Relaxed structures from a DFT study of interstitial H in amorphous In-Ge oxide (In:Ge = 5:1)

They can include metastable forms and reference structures, such as a clean host or a free molecule. Learned potentials proposed many of the starting structures, and made any amorphous part.

A periodic cell (Ge10HIn50O95, charge -1), relaxed in r2SCAN:
156
Lattice="12.6185 0 0 0 12.6185 0 0 0 12.6185" pbc="T T T"
O 10.424 0.067 0.137
O 11.201 9.615 0.229
O 4.819 1.306 0.273
In 4.647 8.417 0.274
O 3.044 12.021 0.289
O 8.767 4.674 0.504
In 8.026 6.783 0.664
O 6.74 8.454 0.799
In 7.54 10.41 0.944
In 5.133 5.11 1.095
In 11.242 7.71 1.108
O 6.037 11.863 1.144
O 0.475 12.234 1.108
O 3.699 6.737 1.244
In 12.412 1.691 1.268
O 11.283 5.529 1.383
In 11.276 11.275 1.437
In 6.321 1.237 1.819
O 2.051 1.865 1.802
O 8.431 1.863 1.905
O 1.433 5.373 2.026
O 6.017 3.376 2.072
O 9.215 11.15 2.053
O 4.537 9.196 2.231
O 6.883 6.007 2.275
In 2.242 12.351 2.314
In 8.005 4.02 2.365
O 9.454 7.749 2.378
O 0.155 7.739 2.541
Ge 12.402 5.088 2.629
O 1.841 10.256 2.718
O 12.536 3.293 2.872
O 3.756 4.271 2.886
O 11.382 0.739 3.038
In 6.16 7.905 3.066
O 7.239 9.701 3.116
O 11.68 10.132 3.204
In 9.291 0.422 3.33
In 2.898 6.293 3.371
O 4.972 1.468 3.495
In 1.995 3.133 3.469
Ge 0.675 9.092 3.456
In 9.326 9.63 3.543
Ge 3.457 9.697 3.528
O 7.197 0.122 3.62
O 3.806 11.555 3.584
Ge 4.941 3.218 3.713
O 9.058 4.664 3.957
O 4.849 6.622 3.992
O 2.383 8.245 3.969
O 11.697 5.755 4.083
O 1.689 0.874 4.235
In 9.679 6.585 4.234
In 6.048 11.081 4.163
O 6.276 3.809 4.689
In 12.329 1.419 4.831
O 8.964 1.939 4.788
O 4.786 9.446 4.785
O 9.607 11.425 4.8
O 1.602 4.851 4.87
O 3.511 2.761 4.985
O 7.5 7.216 4.951
O 9.949 8.43 5.152
O 0.577 9.581 5.176
In 11.586 10.846 5.238
In 3.579 0.547 5.305
In 7.002 1.45 5.283
In 5.96 5.758 5.512
In 9.617 3.662 5.702
O 5.339 12.15 5.79
O 11.699 3.107 5.931
O 7.416 10.017 5.905
In 12.438 5.456 6.028
O 12.065 12.569 6.228
Ge 7.562 8.332 6.34
O 4.043 5.578 6.374
O 10.162 5.719 6.377
In 2.717 3.942 6.524
O 5.567 2.021 6.633
O 2.892 10.672 6.749
O 12.61 7.39 6.846
In 8.881 11.18 6.848
O 7.841 0.362 6.943
In 4.723 9.692 6.914
O 1.324 2.382 7.01
O 5.977 7.961 7.089
In 1.311 9.02 7.057
O 10.837 10.176 7.117
In 10.671 8.019 7.187
O 3.179 8.134 7.256
O 6.697 5.294 7.396
O 8.82 3.347 7.631
O 3.448 0.359 7.653
Ge 3.371 6.486 7.71
O 8.637 8.123 7.698
In 5.768 0.2 7.79
Ge 12.379 2.819 7.798
O 1.838 5.616 7.824
In 6.014 3.456 8.037
O 11.964 4.567 8.031
O 0.827 10.772 8.193
O 11.181 1.597 8.305
O 3.755 3.496 8.307
O 5.888 10.817 8.32
In 11.688 11.936 8.271
Ge 2.516 11.454 8.36
In 8.903 1.437 8.578
In 9.73 5.074 8.575
O 9.555 11.947 8.705
In 2.489 1.848 8.941
In 6.406 6.838 8.904
O 6.746 1.61 9.079
O 10.859 6.91 9.107
O 4.354 6.367 9.169
O 3.33 10.088 9.35
O 0.579 2.694 9.447
In 0.358 6.033 9.409
O 1.075 8.173 9.463
O 8.155 6.053 9.707
O 2.113 12.543 9.743
O 5.85 3.992 10.093
O 7.017 8.476 10.104
O 10.418 9.592 10.124
In 9.102 7.954 10.174
In 3.774 4.543 10.299
In 6.321 10.429 10.323
O 9.615 4.009 10.437
Ge 2.358 9.049 10.383
O 11.965 12.227 10.405
O 9.608 1.198 10.556
O 3.631 2.327 10.638
In 11.732 1.78 10.658
O 1.895 5.38 10.693
O 5.416 12.392 10.829
In 5.729 1.865 10.918
H 12.032 5.078 10.869
In 9.893 11.594 10.903
In 12.124 8.922 11.061
In 7.623 4.474 11.186
O 1.275 10.042 11.369
O 3.175 7.945 11.46
O 8.018 10.878 11.567
In 1.217 12.116 11.629
O 0.926 1.611 11.969
O 4.96 10.22 11.95
O 7.306 2.517 12.067
In 10.669 4.912 12.063
O 9.738 7.082 12.073
O 6.348 5.887 12.163
O 0.141 7.262 12.192
In 9.199 1.807 12.53
O 3.586 4.332 12.493
Ge 4.763 11.994 12.458
In 2.908 2.319 12.588
O 11.118 2.778 12.568
In 1.994 6.274 12.579

A periodic cell (Ge10HIn50O95, charge -1), relaxed in HSE06:
156
Lattice="12.6185 0 0 0 12.6185 0 0 0 12.6185" pbc="T T T"
O 10.361 0.011 0.109
O 4.842 1.306 0.279
In 4.643 8.454 0.294
O 11.205 9.605 0.252
O 3.054 12.038 0.281
O 8.775 4.673 0.517
In 8.022 6.781 0.651
O 6.745 8.465 0.794
In 7.543 10.418 0.937
In 5.158 5.101 1.06
In 11.237 7.704 1.107
O 6.049 11.868 1.133
O 0.454 12.259 1.113
O 3.737 6.734 1.209
In 12.439 1.719 1.276
O 11.325 5.535 1.356
In 11.263 11.277 1.421
In 6.316 1.229 1.844
O 2.088 1.856 1.813
O 8.41 1.844 1.891
O 1.457 5.463 2.02
O 6.022 3.392 2.083
O 9.211 11.129 2.059
O 6.875 6.015 2.251
O 4.543 9.192 2.256
In 2.235 12.351 2.303
In 8.012 4.014 2.357
O 9.459 7.734 2.38
Ge 12.44 5.12 2.61
O 0.116 7.766 2.56
O 1.849 10.265 2.709
O 12.6 3.333 2.806
O 3.746 4.277 2.902
O 11.36 0.801 3.043
In 6.18 7.89 3.054
O 7.24 9.678 3.134
O 11.7 10.173 3.202
In 9.281 0.424 3.338
In 2.941 6.328 3.322
Ge 0.677 9.114 3.444
O 5.036 1.504 3.539
In 2.006 3.121 3.489
In 9.329 9.615 3.533
Ge 3.46 9.719 3.536
O 7.201 0.081 3.619
O 3.786 11.574 3.587
Ge 4.949 3.252 3.724
O 9.06 4.657 3.946
O 2.388 8.259 3.937
O 4.853 6.655 4.007
O 11.705 5.739 4.063
O 1.685 0.895 4.242
In 9.695 6.569 4.226
In 6.079 11.048 4.213
O 6.246 3.864 4.708
In 12.328 1.386 4.846
O 8.9 1.948 4.77
O 4.758 9.484 4.818
O 9.612 11.415 4.792
O 1.571 4.811 4.899
O 3.516 2.762 4.993
O 7.491 7.211 4.969
O 9.957 8.417 5.128
O 0.587 9.583 5.164
In 11.576 10.814 5.242
In 3.582 0.56 5.299
In 6.965 1.41 5.277
In 5.933 5.78 5.538
In 9.616 3.643 5.687
O 5.355 12.201 5.769
O 11.685 3.065 5.923
O 7.426 10.014 5.929
In 12.427 5.456 6.017
O 12.057 12.535 6.217
O 10.182 5.701 6.349
Ge 7.558 8.326 6.345
O 4.015 5.591 6.39
In 2.703 3.944 6.527
O 5.579 2.025 6.645
O 12.608 7.397 6.819
O 2.894 10.656 6.768
In 8.897 11.187 6.833
O 7.843 0.351 6.944
O 1.321 2.388 7.03
In 1.308 9.021 7.042
In 4.697 9.659 6.951
O 5.98 7.963 7.104
O 10.824 10.159 7.112
In 10.671 8.004 7.167
O 3.16 8.126 7.308
O 6.655 5.283 7.413
O 3.431 0.351 7.647
O 8.873 3.347 7.628
Ge 3.36 6.475 7.745
O 8.648 8.098 7.675
In 5.764 0.198 7.786
Ge 12.371 2.811 7.796
O 1.832 5.619 7.861
In 5.974 3.453 8.046
O 11.974 4.555 8.016
O 0.82 10.77 8.173
O 11.189 1.577 8.287
O 3.731 3.498 8.314
O 5.84 10.823 8.332
In 11.691 11.936 8.266
Ge 2.504 11.453 8.358
In 8.903 1.436 8.566
In 9.748 5.066 8.574
O 9.567 11.944 8.689
In 2.477 1.846 8.944
In 6.406 6.827 8.91
O 6.741 1.604 9.068
O 10.858 6.893 9.082
O 4.361 6.35 9.185
In 0.362 6.025 9.427
O 3.293 10.098 9.364
O 0.559 2.678 9.452
O 1.053 8.171 9.502
O 8.159 6.044 9.686
O 2.088 12.547 9.727
O 5.845 3.975 10.098
O 7.033 8.479 10.071
In 9.107 7.932 10.165
O 10.407 9.575 10.152
In 3.772 4.524 10.314
In 6.32 10.421 10.322
O 9.623 4.03 10.443
Ge 2.328 9.065 10.395
O 11.958 12.228 10.402
O 9.615 1.204 10.535
O 3.633 2.309 10.636
In 11.731 1.762 10.657
O 1.913 5.394 10.717
O 5.427 12.396 10.838
In 5.74 1.859 10.913
H 12.036 5.095 10.888
In 9.874 11.588 10.875
In 12.115 8.937 11.083
In 7.637 4.463 11.171
O 1.251 10.07 11.368
O 3.158 7.994 11.489
O 8.006 10.874 11.556
In 1.218 12.135 11.625
O 0.94 1.616 11.983
O 7.331 2.516 12.03
O 4.968 10.231 11.951
In 10.663 4.889 12.075
O 6.386 5.867 12.149
O 9.725 7.077 12.069
O 0.149 7.293 12.204
In 9.194 1.773 12.521
O 3.625 4.299 12.491
Ge 4.776 12.004 12.457
In 2.932 2.304 12.594
O 11.111 2.738 12.564
In 1.995 6.325 12.57

A periodic cell (Ge10HIn50O95, charge -1), relaxed in r2SCAN:
156
Lattice="12.6185 0 0 0 12.6185 0 0 0 12.6185" pbc="T T T"
O 11.049 2.796 0.017
O 10.351 0 0.091
O 11.239 9.541 0.198
O 4.69 1.25 0.278
In 4.615 8.382 0.274
O 2.972 11.929 0.257
O 8.691 4.663 0.555
In 7.964 6.775 0.681
O 6.723 8.456 0.776
In 7.519 10.415 0.908
In 5.08 5.105 1.132
In 11.222 7.685 1.13
O 6.008 11.861 1.121
O 0.42 12.223 1.063
In 12.372 1.674 1.252
O 3.645 6.722 1.264
O 11.239 5.511 1.449
In 11.241 11.22 1.389
In 6.343 1.28 1.692
O 1.982 1.862 1.765
O 8.484 1.9 1.948
O 1.404 5.324 2.026
O 9.201 11.126 2.031
O 6.015 3.39 2.062
O 4.521 9.176 2.219
O 6.845 6.017 2.294
In 2.217 12.338 2.263
O 0.253 7.769 2.421
In 7.985 4.016 2.454
O 9.49 7.75 2.455
Ge 12.386 5.059 2.666
O 1.845 10.253 2.662
O 12.518 3.275 2.928
O 3.757 4.267 2.863
O 11.383 0.708 3.025
In 6.122 7.902 3.114
O 7.218 9.688 3.103
O 11.633 10.075 3.192
In 9.292 0.447 3.344
In 2.009 3.134 3.432
In 2.864 6.294 3.39
Ge 0.677 9.109 3.413
O 5.023 1.477 3.481
In 9.293 9.643 3.546
Ge 3.449 9.698 3.512
O 7.212 0.112 3.553
O 3.801 11.549 3.555
Ge 4.955 3.225 3.701
O 9.142 4.638 3.969
O 4.808 6.607 4.023
O 2.371 8.263 3.988
O 11.73 5.865 4.071
In 6.016 11.108 4.075
O 1.72 0.85 4.182
In 9.66 6.579 4.293
O 6.287 3.841 4.667
O 4.805 9.444 4.747
In 12.371 1.432 4.78
O 8.917 1.951 4.826
O 1.627 4.898 4.835
O 9.608 11.429 4.788
O 7.49 7.146 4.909
O 3.517 2.776 4.955
O 0.625 9.689 5.112
In 6.949 1.411 5.238
In 11.6 10.898 5.21
In 3.594 0.561 5.271
O 9.648 8.458 5.301
In 5.952 5.776 5.558
O 5.386 12.197 5.726
In 9.625 3.658 5.751
O 11.687 3.076 5.863
In 12.475 5.54 5.997
O 7.394 10.005 5.955
O 12.09 12.603 6.201
Ge 7.756 8.308 6.267
O 4.061 5.558 6.429
O 10.191 5.753 6.374
In 2.708 3.957 6.507
O 5.558 2.017 6.63
O 12.611 7.508 6.683
O 3.002 10.614 6.76
In 8.876 11.194 6.841
O 7.842 0.376 6.939
O 1.35 2.347 6.851
In 4.846 9.604 6.879
O 6.107 7.883 7.026
In 1.402 9.031 6.953
O 10.845 10.226 7.094
O 3.245 8.11 7.279
In 10.723 8.09 7.274
O 6.724 5.207 7.421
O 3.47 0.318 7.623
Ge 12.426 2.804 7.67
O 8.987 3.396 7.747
In 5.775 0.176 7.767
Ge 3.39 6.468 7.772
O 8.674 8.075 7.765
O 12.08 4.573 7.858
O 1.845 5.631 7.86
In 5.95 3.422 8.072
O 0.863 10.758 8.12
In 11.74 11.99 8.248
O 11.225 1.623 8.263
O 3.735 3.481 8.298
O 5.886 10.797 8.321
Ge 2.56 11.395 8.356
In 8.907 1.44 8.561
In 9.912 5.088 8.641
O 9.573 11.98 8.702
In 2.519 1.792 8.884
In 6.508 6.782 8.854
O 6.735 1.585 9.088
O 10.968 6.967 9.125
O 4.408 6.32 9.207
O 0.679 2.702 9.302
O 3.322 10.039 9.391
In 0.298 5.852 9.497
O 1.058 8.087 9.487
O 2.131 12.499 9.721
O 8.283 5.972 9.755
O 6.993 8.405 10.117
O 10.392 9.573 10.113
O 5.787 3.912 10.151
In 9.079 7.947 10.194
In 3.728 4.51 10.307
O 11.277 4.48 10.322
In 6.293 10.381 10.321
Ge 2.303 9.013 10.387
O 11.946 12.31 10.358
O 9.66 1.37 10.531
In 11.755 2.024 10.587
O 3.59 2.299 10.617
H 8.967 3.666 10.65
O 1.811 5.245 10.762
In 9.907 11.611 10.846
O 5.351 12.339 10.82
In 5.671 1.79 10.921
In 12.089 8.788 10.995
In 7.487 4.406 11.278
O 1.183 10.008 11.333
O 3.087 7.912 11.509
O 8.012 10.867 11.517
In 1.138 12.107 11.57
O 0.859 1.641 11.93
O 4.946 10.177 11.954
O 12.6 7.011 12.083
O 9.692 7.052 12.116
In 10.576 4.916 12.192
O 6.289 5.867 12.182
O 7.17 2.28 12.26
In 9.171 1.751 12.546
O 3.566 4.314 12.498
Ge 4.699 11.953 12.454
In 2.841 2.319 12.552
In 1.945 6.234 12.601

A periodic cell (Ge10HIn50O95, charge -1), relaxed in HSE06:
156
Lattice="12.6185 0 0 0 12.6185 0 0 0 12.6185" pbc="T T T"
O 11.044 2.753 0.007
O 10.266 12.562 0.053
O 11.236 9.555 0.209
O 2.994 11.956 0.25
O 4.731 1.254 0.266
In 4.627 8.416 0.295
O 8.694 4.677 0.625
In 7.983 6.785 0.714
O 6.736 8.473 0.771
In 7.526 10.423 0.893
In 5.1 5.109 1.113
In 11.212 7.684 1.097
O 6.026 11.868 1.105
O 0.403 12.255 1.06
O 3.689 6.729 1.234
In 12.412 1.714 1.26
O 11.302 5.515 1.376
In 11.226 11.239 1.375
In 6.327 1.271 1.721
O 2.037 1.842 1.775
O 8.442 1.866 1.929
O 1.44 5.431 2.003
O 9.189 11.101 2.038
O 6.014 3.397 2.069
O 4.532 9.177 2.247
O 6.812 6.037 2.299
In 2.217 12.329 2.25
O 9.449 7.723 2.395
In 7.979 4.002 2.473
O 0.158 7.779 2.474
Ge 12.435 5.091 2.609
O 1.85 10.256 2.665
O 12.596 3.313 2.828
O 3.743 4.262 2.878
O 11.346 0.772 3.003
In 6.125 7.9 3.115
O 7.2 9.68 3.133
O 11.681 10.156 3.168
In 9.272 0.438 3.352
In 2.894 6.296 3.381
Ge 0.659 9.128 3.4
O 5.021 1.485 3.475
In 2.012 3.098 3.462
In 9.273 9.618 3.533
Ge 3.442 9.699 3.522
O 7.197 0.098 3.587
O 3.788 11.55 3.559
Ge 4.944 3.225 3.697
O 2.37 8.258 3.935
O 9.059 4.678 4.014
O 11.726 5.77 4.043
O 4.815 6.634 4.057
In 6.008 11.094 4.113
O 1.709 0.863 4.189
In 9.705 6.588 4.265
O 6.256 3.844 4.669
In 12.344 1.331 4.79
O 8.895 1.974 4.802
O 1.638 4.881 4.843
O 4.765 9.472 4.794
O 9.593 11.421 4.785
O 3.523 2.763 4.969
O 7.5 7.199 4.99
O 9.968 8.457 5.13
O 0.61 9.633 5.114
In 11.543 10.774 5.229
In 3.583 0.56 5.269
In 6.956 1.405 5.253
In 5.95 5.752 5.55
In 9.664 3.656 5.731
O 5.364 12.21 5.734
O 11.701 3.003 5.838
In 12.491 5.537 5.972
O 7.429 9.99 5.961
O 12.081 12.498 6.176
O 10.233 5.743 6.348
O 4.055 5.569 6.441
Ge 7.576 8.308 6.374
In 2.714 3.959 6.513
O 5.584 2.018 6.639
O 0.012 7.471 6.722
O 2.931 10.626 6.771
In 8.889 11.191 6.839
O 7.848 0.362 6.942
O 1.374 2.349 6.885
In 4.738 9.619 6.928
In 1.355 9.032 6.984
O 6.003 7.912 7.128
O 10.805 10.189 7.128
In 10.699 8.031 7.176
O 3.192 8.108 7.314
O 6.683 5.217 7.425
O 3.46 0.312 7.638
Ge 12.43 2.782 7.658
O 9.037 3.396 7.731
O 8.671 8.051 7.696
In 5.773 0.176 7.766
O 12.1 4.545 7.823
Ge 3.384 6.466 7.785
O 1.858 5.614 7.889
In 5.933 3.424 8.077
O 11.239 1.581 8.214
O 0.833 10.756 8.152
In 11.725 11.983 8.244
O 3.736 3.481 8.305
O 5.851 10.799 8.32
Ge 2.523 11.413 8.366
In 8.918 1.443 8.549
In 9.943 5.081 8.634
O 9.569 11.982 8.708
In 2.513 1.802 8.891
In 6.48 6.734 8.919
O 6.737 1.589 9.074
O 10.939 6.965 9.067
O 4.393 6.312 9.223
O 0.651 2.671 9.308
O 3.293 10.062 9.383
In 0.304 5.856 9.492
O 1.052 8.106 9.514
O 8.283 5.942 9.724
O 2.101 12.52 9.718
O 5.805 3.926 10.144
O 7.031 8.402 10.075
O 10.38 9.552 10.148
In 9.107 7.898 10.174
In 3.729 4.5 10.319
O 11.312 4.542 10.32
In 6.3 10.366 10.31
Ge 2.294 9.038 10.395
O 11.932 12.315 10.364
O 9.672 1.434 10.502
In 11.761 1.983 10.591
O 3.604 2.293 10.616
H 9.077 3.77 10.787
O 1.833 5.286 10.773
In 9.89 11.572 10.827
O 5.37 12.345 10.818
In 5.687 1.792 10.908
In 12.1 8.834 11.011
In 7.497 4.396 11.305
O 1.187 10.048 11.331
O 3.096 7.969 11.524
O 7.991 10.867 11.501
In 1.138 12.134 11.574
O 0.884 1.656 11.945
O 4.959 10.188 11.946
O 9.683 7.022 12.098
O 0.027 7.103 12.096
O 7.2 2.327 12.202
In 10.532 4.869 12.182
O 6.332 5.865 12.19
Ge 4.721 11.963 12.443
In 9.166 1.724 12.53
O 3.612 4.288 12.49
In 2.878 2.311 12.562
In 1.954 6.302 12.586
